Calculations on gaseous Mo(C2Me2)(CO)5 (name: (2-butyne)pentacarbonylmolybdenum) with ωB97M-V//ωB97X-D3(BJ) yield a Mo 4d AO contribution to the ionized MO (vertical ionization) of 61 %, a C 2p AO contribution to the ionized MO (vertical ionization) of 19 %, an O 2p AO contribution to the ionized MO (vertical ionization) of 17 % and an RMS radius of the orbital vacated by vertical ionization of 1.9 Å.